Relaxed structures from a DFT study of these cases:
- interstitial Ar in CoAl (Pm-3m)
- a neutral Al vacancy in CoAl (Pm-3m)
- Ar trapped at a vacancy of Al in CoAl (Pm-3m)
- a neutral Co vacancy in CoAl (Pm-3m)
- Ar trapped at a vacancy of Co in CoAl (Pm-3m)
- Ar migration by the interstitial mechanism in CoAl (Pm-3m)

They can include metastable forms, forms that only their symmetry keeps from distorting, and reference structures, such as a clean host or a free molecule. Many lattices were held, and may come from another functional. Learned potentials proposed many of the starting structures, and made any amorphous part.

A supercell (54 Al, 1 Ar and 54 Co atoms), relaxed in r2SCAN:
109
Lattice="8.4637 0 8.4637 0 8.4637 8.4637 0 -8.4637 8.4637" pbc="T T T"
Al 1.411 -1.423 4.241
Al 1.411 1.415 4.272
Co 2.822 -0.007 5.649
Co 5.623 -0.01 5.635
Co 0.003 2.822 5.667
Co 2.818 2.822 5.667
Al 1.41 -4.154 6.931
Al 1.411 -1.402 7.062
Al 4.231 -1.404 7.058
Al 1.411 1.412 7.062
Al 4.213 1.411 7.056
Al 1.411 4.232 7.062
Co 5.571 2.822 8.449
Co 2.833 -2.823 8.457
Co 2.823 0.01 8.463
Co 5.63 -0.007 8.464
Co 8.452 0.003 8.457
Co 0.012 2.822 8.47
Co 2.809 2.822 8.47
Co 2.823 5.634 8.463
Ar 1.413 -5.646 9.024
Al 4.269 -4.204 9.903
Al 4.237 -1.399 9.87
Al 7.048 -1.42 9.87
Al 1.411 -1.322 9.868
Al 1.41 1.423 9.876
Al 4.223 1.416 9.874
Al 7.016 1.385 9.902
Al 1.411 4.221 9.876
Al 4.222 4.229 9.874
Al 1.411 6.966 9.869
Al 1.411 -7.459 10.127
Al 1.409 -3.827 10.124
Co 2.849 -5.642 11.338
Co 5.65 -2.817 11.29
Co 8.457 -2.831 11.291
Co 2.827 0.012 11.291
Co 5.635 -0.003 11.29
Co -0.001 2.822 11.283
Co 2.822 2.822 11.283
Co 5.631 2.822 11.291
Co 8.436 2.822 11.338
Co 2.828 5.633 11.291
Co 5.635 5.647 11.291
Co 2.888 -2.752 11.353
Co 8.395 -0.068 11.354
Co 2.89 8.396 11.354
Al 4.237 -7.05 12.71
Al 1.411 -4.235 12.736
Al 4.236 -4.234 12.71
Al 7.05 -4.237 12.688
Al 1.41 -1.397 12.705
Al 4.252 -1.388 12.709
Al 7.032 -1.431 12.709
Al 1.411 1.423 12.681
Al 4.235 1.417 12.688
Al 7.048 1.414 12.71
Al 1.41 4.221 12.681
Al 4.235 4.227 12.688
Al 7.049 4.23 12.711
Al 4.253 7.032 12.71
Co 5.621 -5.641 14.096
Co 8.45 -5.642 14.097
Co 2.822 -2.813 14.112
Co 5.623 -2.809 14.098
Co 8.451 -2.801 14.083
Co 2.834 -0.019 14.083
Co 5.662 -0.011 14.098
Co 8.463 -0.007 14.112
Co 2.835 2.822 14.097
Co 5.663 2.822 14.096
Co 2.834 5.663 14.083
Co 5.662 5.654 14.099
Co 8.463 5.651 14.113
Al 6.984 -7.117 15.447
Al 6.984 -4.165 15.447
Al 1.41 1.334 15.393
Al 4.301 1.346 15.447
Al 4.301 4.299 15.446
Al 4.213 -4.231 15.519
Al 1.411 -1.417 15.526
Al 4.232 -1.416 15.521
Al 7.053 -1.404 15.521
Al 7.072 1.411 15.519
Al 7.072 4.233 15.52
Al 7.053 7.048 15.522
Co 8.026 -5.641 16.78
Co 3.261 2.822 16.78
Co 5.63 -2.812 16.928
Co 8.452 -2.823 16.921
Co 2.833 0.003 16.921
Co 5.655 -0.008 16.928
Co 8.462 0.01 16.926
Co 5.715 2.822 16.913
Co 8.462 5.634 16.927
Co 5.655 5.652 16.928
Al 4.237 -1.421 18.335
Al 7.048 -1.399 18.335
Al 7.063 1.416 18.338
Al 7.062 4.229 18.338
Al 7.016 -4.205 18.367
Al 4.27 1.385 18.367
Co 8.396 -2.752 19.818
Co 5.651 -0.003 19.755
Co 8.458 0.011 19.755
Co 5.654 2.822 19.755
Al 7.032 -1.389 21.174
Al 7.05 1.418 21.152
Co 8.451 -0.019 22.547

A supercell (53 Al, 1 Ar and 54 Co atoms), relaxed in r2SCAN:
108
Lattice="8.4637 0 8.4637 0 8.4637 8.4637 0 -8.4637 8.4637" pbc="T T T"
Al 1.411 -1.454 4.233
Ar 1.408 1.41 4.234
Co 2.881 -0.059 5.709
Al 1.412 -4.234 7.051
Al 1.411 -1.413 7.057
Al 4.241 -1.418 7.061
Al 1.412 1.411 7.101
Al 4.235 1.411 7.056
Al 1.412 4.234 7.056
Co 0.001 -2.822 8.465
Co 2.821 -2.821 8.464
Co 5.643 -2.821 8.464
Co 2.827 -0.004 8.485
Co 5.643 0.001 8.464
Co 2.826 2.826 8.485
Co 5.644 2.821 8.464
Co 0.001 5.642 8.464
Co 2.821 5.643 8.464
Al 1.412 -7.053 9.829
Al 1.412 -4.229 9.873
Al 4.24 -4.224 9.868
Al 1.411 -1.408 9.878
Al 4.232 -1.41 9.877
Al 7.046 -1.419 9.867
Al 1.411 1.411 9.884
Al 4.23 1.411 9.878
Al 7.051 1.41 9.872
Al 1.412 4.23 9.878
Al 4.232 4.231 9.877
Al 1.411 7.051 9.872
Co 2.881 -5.584 11.222
Co 8.405 -0.059 11.22
Co 2.826 -2.803 11.282
Co 5.643 -2.821 11.287
Co 0.003 0.002 11.288
Co 2.82 0.002 11.288
Co 5.625 -0.004 11.281
Co 0.003 2.819 11.288
Co 2.82 2.819 11.288
Co 5.625 2.825 11.282
Co 2.826 5.625 11.282
Co 5.643 5.643 11.287
Al 4.276 -7.053 12.697
Al 1.412 -4.188 12.697
Al 4.233 -4.232 12.696
Al 7.057 -4.234 12.696
Al 1.411 -1.403 12.696
Al 4.231 -1.408 12.696
Al 7.054 -1.411 12.696
Al 1.411 1.411 12.696
Al 4.224 1.41 12.696
Al 7.009 1.41 12.697
Al 1.411 4.224 12.696
Al 4.231 4.23 12.696
Al 7.055 4.231 12.696
Al 4.232 7.054 12.696
Co 5.662 -5.639 14.11
Co 2.826 -2.803 14.111
Co 5.643 -2.821 14.106
Co 8.461 -2.839 14.111
Co 0.003 0.002 14.104
Co 2.82 0.002 14.104
Co 5.625 -0.004 14.111
Co 0.003 2.819 14.104
Co 2.82 2.819 14.104
Co 5.625 2.825 14.11
Co 2.826 5.625 14.11
Co 5.644 5.643 14.105
Co 2.881 -5.584 14.172
Co 8.404 -0.06 14.173
Co 8.406 2.88 14.172
Al 7.057 -7.053 15.514
Al 4.24 -4.224 15.525
Al 7.054 -4.233 15.516
Al 1.411 -1.408 15.514
Al 4.232 -1.41 15.515
Al 7.046 -1.419 15.525
Al 1.411 1.411 15.508
Al 4.23 1.411 15.514
Al 7.051 1.411 15.521
Al 4.232 4.231 15.516
Al 7.046 4.24 15.524
Al 7.055 7.054 15.515
Co 8.461 -5.638 16.908
Co 5.643 -2.821 16.928
Co 2.826 -0.004 16.908
Co 5.643 0 16.928
Co 8.46 -0.004 16.949
Co 2.826 2.825 16.908
Co 5.643 2.821 16.928
Co 8.46 2.826 16.948
Al 7.046 -4.224 18.332
Al 4.24 -1.418 18.332
Al 7.055 -1.41 18.341
Al 4.235 1.411 18.337
Al 7.056 1.411 18.342
Al 7.054 4.231 18.341
Co 8.407 -5.585 19.685
Co 8.461 -2.803 19.746
Co 2.881 -0.058 19.685
Co 5.661 -0.003 19.746
Co 5.661 2.825 19.746
Co 8.461 5.625 19.745
Al 7.056 -1.409 21.16
Al 7.062 1.411 21.16
Co 8.461 -2.803 22.574
Co 5.662 -0.003 22.574
Co 8.461 -0.004 25.372

A supercell (54 Al, 1 Ar and 53 Co atoms), relaxed in r2SCAN:
108
Lattice="8.4637 0 8.4637 0 8.4637 8.4637 0 -8.4637 8.4637" pbc="T T T"
Co 0.001 -2.819 2.819
Co 2.82 0.001 2.82
Co 0.001 2.82 2.82
Co 0.001 0 2.894
Al 1.409 -1.408 4.247
Al 1.409 1.409 4.247
Co 0.001 -5.643 5.644
Co 0.001 -2.82 5.643
Co 2.822 -2.821 5.643
Co 2.821 0.001 5.643
Co 5.644 0.001 5.644
Co 0.001 2.821 5.643
Co 2.822 2.822 5.643
Co 0.001 5.645 5.644
Co 0 0.001 5.673
Al 1.408 -4.215 7.055
Al 1.406 -1.405 7.057
Al 4.215 -1.407 7.055
Al 1.406 1.406 7.057
Al 4.216 1.408 7.055
Al 1.408 4.216 7.055
Co 0.001 -5.567 8.464
Co 2.821 -5.643 8.464
Co 0 -2.787 8.464
Co 2.822 -2.821 8.464
Co 5.644 -2.82 8.464
Co 0 0.001 8.464
Co 2.788 0.001 8.464
Co 5.567 0.001 8.464
Ar 8.46 -0.004 8.465
Co 0 2.788 8.464
Co 2.822 2.822 8.464
Co 5.644 2.821 8.464
Co 0 5.566 8.464
Co 2.821 5.644 8.464
Al 1.482 -6.981 9.944
Al 1.408 -4.215 9.873
Al 4.232 -4.231 9.869
Al 6.98 -1.484 9.947
Al 1.406 -1.405 9.871
Al 4.215 -1.407 9.873
Al 1.406 1.406 9.871
Al 4.216 1.408 9.873
Al 6.981 1.484 9.945
Al 1.408 4.215 9.873
Al 4.232 4.232 9.869
Al 1.484 6.981 9.945
Co 2.844 -5.619 11.307
Co 5.643 -5.642 11.284
Co 0 -2.82 11.285
Co 2.822 -2.821 11.284
Co 5.62 -2.844 11.308
Co 0 0.001 11.254
Co 2.821 0 11.285
Co 5.645 0.001 11.283
Co 0.001 2.82 11.285
Co 2.822 2.822 11.284
Co 5.62 2.845 11.308
Co 2.845 5.62 11.308
Co 5.643 5.643 11.284
Al 4.232 -7.059 12.696
Al 1.405 -4.231 12.695
Al 4.232 -4.232 12.696
Al 7.06 -4.231 12.696
Al 1.409 -1.408 12.68
Al 4.232 -1.403 12.696
Al 7.056 -1.408 12.711
Al 1.409 1.409 12.681
Al 4.232 1.404 12.696
Al 7.056 1.409 12.711
Al 1.405 4.232 12.696
Al 4.232 4.232 12.696
Al 7.06 4.232 12.695
Al 4.232 7.06 12.695
Co 0 0.001 14.035
Co 5.62 -5.619 14.084
Co 2.845 -2.844 14.084
Co 5.643 -2.821 14.107
Co 2.82 0.001 14.107
Co 5.644 0.001 14.106
Co 2.844 2.844 14.084
Co 5.643 2.822 14.107
Co 5.62 5.62 14.083
Al 6.982 -6.98 15.446
Al 1.484 -1.482 15.446
Al 1.483 1.483 15.447
Al 6.98 6.98 15.445
Al 4.232 -4.231 15.522
Al 7.057 -4.215 15.519
Al 4.249 -1.407 15.519
Al 7.058 -1.405 15.521
Al 4.249 1.408 15.519
Al 7.058 1.406 15.521
Al 4.232 4.232 15.522
Al 7.057 4.215 15.518
Co 5.643 -2.821 16.927
Co 2.897 0 16.927
Co 5.676 0 16.927
Co 5.643 2.822 16.927
Al 7.057 -4.214 18.336
Al 4.249 -1.407 18.336
Al 7.058 -1.405 18.334
Al 4.249 1.408 18.336
Al 7.058 1.406 18.334
Al 7.057 4.215 18.336
Co 5.644 0 19.748
Al 7.056 -1.408 21.144
Al 7.056 1.409 21.144
